Computed values

We ran r2SCAN with HSE06 band edges on a C atom occupying a Cu lattice site in cuprite Cu2O (with chemical potentials relative to the elements of 0 eV for C and 0 eV for Cu) (remark: the defect may not keep this charge in a larger cell; not checked against measurements) and found that its formation energy E_f of the defect with charge +2 for a Fermi level at the top of the valence band is 3.53 eV.
We ran scalar-relativistic MP2 on a single gas-phase pair of neutral Na and S atoms (lowest electronic state found, relative to the separate atoms) (remark: not checked against measurements) and found that its interatomic potential at 1.5 Å is 6.143 eV, its interatomic potential at 1.6 Å is 3.579 eV, its interatomic potential at 1.8 Å is 0.370 eV, its interatomic potential at 2 Å is -1.270 eV and its interatomic potential at 2.2 Å is -2.163 eV.
We ran hybrid DFT (HSE06) on an O vacancy whose neighbors include 2 N in place of 2 O, near the interface of a-Al2O3 on a-InGaZnO4 (1.5 Å into the amorphous InGaZnO4 from interface 1) (remark: one site in one model) and found that its total spin magnetic moment (q = +3) is 1 Bohr magnetons and its Hirshfeld spin population of the most spin-polarized atom, N, charge state +3 is 0.78 Bohr magnetons.
We ran DFT (r2SCAN) on β-Ga2O3 (C2/m) with H on 5.56% of the O sites (3.2×10²¹ cm⁻³) (periodic array of neutral dopants, site beside 3 Ga (1 of them tetrahedral), at the undoped r2SCAN lattice, site symmetry m) (remark: not checked against measurements; another form is close in energy, and other methods may prefer it) and found that its lattice strain along a if the cell were freed is 0.549 %, its lattice strain along b if the cell were freed is 0.222 %, its lattice strain normal to a and b if the cell were freed is 0.590 %, its dopant lattice expansion coefficient β = (Δa/a)/N is 1.43 Å^3 and its calculated lattice-strain contribution to the doping-induced band gap change is -0.111 eV.
When an O atom (bonded to 3 In; 3.19 Å from the defect) at interstitial H (charge +1; as a hydroxyl; nearest metals Zn at 2.4 Å, In at 2.6 Å, Ga at 2.6 Å, In at 2.8 Å and In at 3.1 Å) in amorphous In-Ga-Zn-O (In:Ga:Zn = 5:1:3) is calculated with HSE06 on r2SCAN geometries (remark: such values missed their lab check; a learned potential made the glass), the C_Q(¹⁷O) is 4.72 MHz.
When wurtzite GaN with 33.3% Sb on the cation sublattice (stress-free, one quasi-random Ga32Sb16N48 cell) is calculated with DFT (LDA) (remark: not checked against measurements), the a-axis lattice constant is 3.269 Å and the lattice constant c is 5.524 Å.
We ran DD-PBE0 on HSE06 geometries on a Co atom occupying a Si lattice site in 4H-SiC (P63mc) (4H polytype, charge -2, spin 3/2, on the hexagonal site of Si, about C3v symmetry, nucleus: C with 4 Si at 1.87 to 1.90 Å, 4.77 Å from the atom with the most spin, mean of 9 alike) and found that its isotropic ¹³C hyperfine coupling constant is 2.75 MHz, its anisotropic ¹³C HFC A_aniso (A∥ = A_iso + 2A_aniso) is 0.47 MHz and its spin density integrated over the atom's Voronoi cell is 0.010 electrons.
When N on O's site in amorphous In-Ga-Zn oxide (In:Ga:Zn = 3:1:2) (at an O site originally bonded to In at 2.08 Å, In at 2.09 Å, In at 2.12 Å) is calculated with HISS (remark: a learned potential made the glass; not checked against measurements, and a related check on crystals missed; one site in one model), the E_CBM - E(1-/1+) is 1.02 eV and the E(1-/1+) - E_VBM is 2.03 eV.